First-principles data

When a Sb$_\text{Se}$ center in ordered SrSe$_{0.8}$Te$_{0.2}$ (I4/m) (sublattice concentration 1/16) is calculated with optB88-vdW, the computed widest gap near the Fermi level is 1.382 eV and the computed gap between filled and empty levels is 0.017 eV.